We ran HSE06+D3(BJ) on Ga substituting for Sn in TaSn2S4Se2 in P-3m1 (1 in 8) and found that its DOS within ~0.4 eV of EF is 0.255 states/eV per atom.
When the (100) surface of LaAuZn2Si in Imm2 (12.7 Å film) is calculated with HSE (remark: doubtful: it includes the strain energy of another functional's geometry), the surface formation energy is 1.2 J/m^2.
We ran HSE on the (11-20) surface plane of trigonal CoNi3Cu2 intermetallic in P3m1 (slab thickness = 4.9 Å) and found that its work function Φ is 4.2 eV.
We ran GGA-PBEsol on an Ag_Ga center in MAX-phase Ti2GaN (1-in-8 replacement) and found that its DOS within ~0.4 eV of EF is 0.444 states/eV per atom.